Simulation summary

Formula & Space group & Method & Result \\
\hline
K$_4$AuBr$_3$ & Cmmm & r²SCAN+rVV10 & single-crystal elastic constant C44 4.4 GPa; single-crystal elastic constant C55 19.7 GPa; single-crystal elastic constant C66 4.6 GPa \\
LaY$_2$MgN & P4/mmm & DFT (r2SCAN) & single-crystal elastic constant C11 119 GPa; single-crystal elastic constant C12 54.0 GPa; single-crystal elastic constant C13 33.5 GPa; single-crystal elastic constant C33 136 GPa; single-crystal elastic constant C44 47.8 GPa; single-crystal elastic constant C66 49.7 GPa \\
PrMoO$_4$Br & P$\bar{1}$ & DFT (r2SCAN) & single-crystal elastic constant C45 -0.8 GPa; single-crystal elastic constant C46 0.0 GPa; single-crystal elastic constant C56 1.3 GPa \\
ordered Zr$_{0.5}$Ti$_{1.5}$CSe & P3m1 & DFT (r2SCAN) & single-crystal elastic constant C11 311 GPa; single-crystal elastic constant C12 84.5 GPa; single-crystal elastic constant C13 95.2 GPa; single-crystal elastic constant C33 330 GPa; single-crystal elastic constant C44 136 GPa; single-crystal elastic constant C14 -5.2 GPa \\
Mn$_7$CrO$_{16}$ & P2/m & r²SCAN+U & single-crystal elastic constant C46 0.7 GPa \\
C$_2$H$_8$I$_2$N$_4$S$_2$ & C2/c & r²SCAN+rVV10 & single-crystal elastic constant C11 17.7 GPa; single-crystal elastic constant C12 9.4 GPa; single-crystal elastic constant C13 10.7 GPa; single-crystal elastic constant C22 19.8 GPa; single-crystal elastic constant C23 13.8 GPa; single-crystal elastic constant C33 41.9 GPa \\
Fe5Ni6Ga & Immm & DFT (r2SCAN) & single-crystal elastic constant C44 111 GPa; single-crystal elastic constant C55 111 GPa; single-crystal elastic constant C66 118 GPa \\
Ti$_3$Zn$_2$Al$_2$ & Cmmm & DFT (r2SCAN) & single-crystal elastic constant C44 54.9 GPa; single-crystal elastic constant C55 101 GPa; single-crystal elastic constant C66 107 GPa \\
Zr$_4$PdAu & P4/mmm & DFT (r2SCAN) & single-crystal elastic constant C11 204 GPa; single-crystal elastic constant C12 74.4 GPa; single-crystal elastic constant C13 113 GPa; single-crystal elastic constant C33 148 GPa; single-crystal elastic constant C44 68.3 GPa; single-crystal elastic constant C66 41.0 GPa \\
CaMgSc$_4$O$_8$ & R3m & DFT (r2SCAN) & single-crystal elastic constant C11 261 GPa; single-crystal elastic constant C12 106 GPa; single-crystal elastic constant C13 90.8 GPa; single-crystal elastic constant C33 241 GPa; single-crystal elastic constant C44 58.7 GPa; single-crystal elastic constant C14 11.9 GPa \\
BaC2S2O6F6 & C2/c & r²SCAN+rVV10 & single-crystal elastic constant C46 -0.9 GPa \\
Sc5Ir6Zn & Immm & DFT (r2SCAN) & single-crystal elastic constant C11 299 GPa; single-crystal elastic constant C12 136 GPa; single-crystal elastic constant C13 116 GPa; single-crystal elastic constant C22 277 GPa; single-crystal elastic constant C23 137 GPa; single-crystal elastic constant C33 299 GPa \\